First-principles data

[r2SCAN+rVV10] amorphous SiCN:H with a hydrogen content of 39 at.% (simulation cell Si36N22C28H54), reaction Si-H + H2O → Si-OH + H2 of one molecule with one Si-H bond, at one 1.48 Å bond picked for a low product, with the attacked Si bonded to 2 H, 1 N and 1 C, and the leaving H to 1 Si, in the product (remark: the glass is a bond-switching model): internuclear distance r between the attacked silicon and the oxygen of the attacking molecule = 1.62 Å
[transition-state theory on r2SCAN-D4//PBE0-D3(BJ)] gas-phase reaction MoF6 + NH3 → MoF5(NH2) + HF (remark: not checked against measurements; the barrier from the reactants' complex may be much higher): decadic logarithm of the rate per molecule (s⁻¹) at T = 200 °C with 100 Pa of the co-reactant = -4.7, decadic logarithm of the rate per molecule (s⁻¹) at T = 300 °C with 100 Pa of the co-reactant = -3.4, decadic logarithm of the rate per molecule (s⁻¹) at T = 400 °C with 100 Pa of the co-reactant = -2.4
[r2SCAN on HSE06 geometries] α-quartz silica, N on the O site neighboring F at an interstitial site, charge -1, spin 1/2, about C1 symmetry, nucleus: F with 1 Si at 1.72 Å, part of the defect, 2.22 Å from the atom with the most spin (remark: in a test radical the isotropic part was over 25% off the all-electron value): isotropic part of the fluorine-19 hyperfine coupling = 228 MHz, anisotropic hf coupling A_aniso of ¹⁹F (A∥ = A_iso + 2A_aniso) = 176 MHz
[HSE06 ΔSCF on r2SCAN+rVV10 geometries] a-Al2O3 with OH coverage of 7.2 nm⁻², surface O atom (bonded to 3 Al; 3.0 Å below the adsorbate-free surface's top heavy atom) beside reacted HBr (split into Br (with no bond to the surface) and H (on O)), surface coverage 0.90 nm⁻² (remark: its lab check passed, but had no case like this; one small patch, and a learned potential made the glass; the surface is metastable, as it has a lower form; other products may be lower): binding energy E_b of the oxygen 1s level with respect to the vacuum level of the surface without adsorbates (calibrated to one measured line) = 535.66 eV, XPS chemical shift of O 1s from the substrate component = -0.33 eV
[transition-state theory on rev-vdW-DF2//r2SCAN+rVV10] clean Mo(110), reaction CF3COOH → C2OF3* + O* + H* (in which further bonds part too), 10 Pa gas pressure, 1.12 nm² cell (remark: this method missed its lab check on sticking probabilities; other bonds change too): log10 of net reaction events per site per second at 150 °C, disregarding competing reactions = 4.4, log10 of net reaction events per site per second at 250 °C, disregarding competing reactions = 4.3, log10 of net reaction events per site per second at 350 °C, disregarding competing reactions = 4.3, log10 of net reaction events per site per second at 450 °C, disregarding competing reactions = 4.3
[r2SCAN+rVV10] H2O on an AlN(0001) slab with 75% as many F as top Al atoms, undissociated, 1.00 molecules/nm² (remark: the slab has an unscreened polarization field; a bond of the surface opens): E_def(surface) = 0.57 eV, adsorbate distortion energy = 0.07 eV, adsorbate-slab interaction energy, excluding deformation energies = -2.99 eV, E_ads,nl (nonlocal dispersion part of the adsorption energy) = -0.11 eV, zero-point vibrational energy difference upon adsorption = 0.13 eV, maximum adsorbate vibrational wavenumber (harmonic approximation) = 3489 1/cm
[PW6B95-D3(BJ)//ωB97X-D3(BJ)] exchange reaction Al(CH3)2Cl(g) + AlH3(g) → AlH(CH3)2(g) + AlH2Cl(g) (remark: not checked against measurements): enthalpy of reaction at 298 K = 9.0 kJ/mol
[r2SCAN + T-matrix and Boltzmann transport] rutile tin dioxide [P42/mnm, tetragonal], Ge on the Sn site, charge state 0, defect concentration 1×10²⁰ cm⁻³, orientational average (remark: this method missed its lab check): lattice thermal conductivity at 300 K with defect scattering from the mass difference only = 44.2 W m⁻¹ K⁻¹, phonon thermal conductivity at 300 K with defect-induced force-constant changes but no mass difference = 44.1 W m⁻¹ K⁻¹
[PBE0-D3(BJ)] gaseous [BiCl3]2: magnitude of the dipole moment = 2.42 D, E(HOMO) = -8.78 eV, calculated HOMO-LUMO energy gap = 6.07 eV, zero-point correction = 17.5 kJ/mol, molar entropy under standard conditions of pressure, 298 K = 542 J/(mol K), strongest IR band position (harmonic) = 317 1/cm
[PBE0-D3(BJ)/SMD//B3LYP-D4] reaction of Si(NH2)2F-NHSiH3 (SiN cluster model) with liquid water to break the Si-N bond, associative mechanism, in pure water, 4 extra water molecules treated explicitly (remark: this method missed its lab check): Gibbs free energy of association of the separated reactants into the reactant complex at 25 °C = 12.0 kJ/mol, ΔG of TS1 for Si-O bond formation at 25 °C with respect to the separate reactants = 38.7 kJ/mol, ΔG(INT1, adduct) at 25 °C relative to separated reactants = 30.5 kJ/mol, Gibbs free energy change from the separated reactants to the second intermediate, an adduct, at 25 °C = 50.3 kJ/mol, Gibbs energy ΔG at 25 °C of the third intermediate (an adduct) referenced to infinitely separated reactants = -22.5 kJ/mol, TS4 Gibbs energy ΔG referenced to the separate reactants at 25 °C (transfer of hydrogen) = 25.9 kJ/mol
[transition-state theory on rev-vdW-DF2//r2SCAN+rVV10] clean W(110), bis(ethylcyclopentadienyl)ruthenium adsorbed on a full inhibitor layer of 3-hexyne (bound by hexyne → C6H9* + ½ H2; 3.4 per nm²), slab cell with a surface area of 1.48 nm² (remark: not checked against measurements; with estimated vibrations): Arrhenius activation energy E_a,des for desorption of the intact molecule, T = 250 °C = 0.56 eV, log10 of the molecular desorption rate constant in s⁻¹ at 150 °C = 11.5, log10 of the molecular desorption rate constant in s⁻¹ at 250 °C = 12.9
[PBEsol on r2SCAN geometries] metal-insulator-metal stack (amorphous Al2O3, W(110) electrodes, O excess of 6.2 atoms/nm²), model's 48 W atoms bonded to 14 W in the electrode in a stack (remark: atoms' shifts narrowly missed their lab check; one small model of the interface; the stack has a lower, rebuilt form): mean initial-state W 4f binding energy shift relative to the electrode-interior average = 0.00 eV, lower end of the range of initial-state W 4f XPS shifts relative to the mean line within the electrode = -0.09 eV, max. initial-state W 4f BE shift vs. the mean BE inside the electrode = 0.08 eV
[DD-r2SCAN] wurtzite gallium nitride, P on the N site neighboring interstitial N, global-minimum configuration found for each charge state (remark: not checked against measurements): relaxation volume at charge +1, Fermi level at the top of the valence band = 18.0 Å3, relaxation volume for q = +1, E_F at the CBM = 24.0 Å3, sensitivity of the defect formation energy to biaxial tensile strain in the (001) plane, charge state +1, electron chemical potential at the VBM = -467 meV/%, lowest slope of formation energy vs. tensile strain among defect orientations, uniaxial stress along [100], charge +1, Fermi level at the valence band maximum = -210 meV/%, formation energy change per unit tensile strain under [100] uniaxial stress, highest value over orientations, q = +1, E_F at the valence band maximum = -86 meV/%
[LAK on r2SCAN geometries] amorphous indium zinc oxide with an atomic In:Zn ratio of 1:1, O atom (bonded to 3 In and 1 Zn; 3.63 Å from the defect) at interstitial H (charge -1; as H on metal; nearest metals Zn at 1.8 Å, In at 1.9 Å, Zn at 2.0 Å, Zn at 3.0 Å and In at 3.1 Å) (remark: such values missed their lab check; a learned potential made the glass; it may ionize in a larger cell; usually not the lowest form at this charge): oxygen-17 quadrupolar coupling C_Q = 1.74 MHz
[rev-vdW-DF2] Ti(CH3CH(CH3)O) adsorbed on Si-terminated C54-TiSi2(111): total net Bader charge summed over the adsorbate atoms = 0.89 e, ΔΦ_ads at an area of 1.36 nm² per adsorbate = -0.43 eV, wavenumber of the stiffest harmonic adsorbate mode = 3023 1/cm
[r²SCAN] amorphous In-Ga-Zn-O (In:Ga:Zn = 4:2:3), In atom (bonded to 5 O; 3.75 Å from the defect) at an O vacancy (charge +2; the missing O was bonded to 2 In, 1 Ga and 1 Zn; nearest metals Zn at 1.8 Å, Ga at 2.5 Å, In at 2.6 Å, In at 2.7 Å and Zn at 3.5 Å) (remark: not checked against measurements; a learned potential made the glass; the structure isn't a minimum in HSE06; without the cell's charged background, about 0.2 eV higher per unit of positive charge; with the core hole its sign may differ): initial-state ΔBE(In 1s) vs. the In mean in the defect-free film = -0.05 eV, initial-state ΔBE(In 1s) vs. the same atom without the defect = 0.06 eV